Computed values

Crystal & System & Theory & Remark & O–H interatomic distance, q = +3 [Å] & ω$_{e}$ of the O-H stretch, charge state +3 [cm-1] & O-H stretching-mode wavenumber including anharmonicity, charge state +3 [cm-1] & O-D stretch frequency in the harmonic approximation, charge state +3 [cm-1] & Anharmonic stretch wavenumber of the O-D bond, charge +3 [cm-1] \\
\hline
H-decorated O vacancy near the interface of amorphous SiO$_{2}$ on amorphous InGaZnO$_{4}$ & 3.3 Å into the a-InGaZnO$_{4}$ from interface 1 & DFT-r2SCAN & one site in one model; the passivant doesn't stay bonded at the defect; its depth differs with its charge; this method missed its lab check & 0.974 & 3599 & 3396 & 2620 & 2513 \\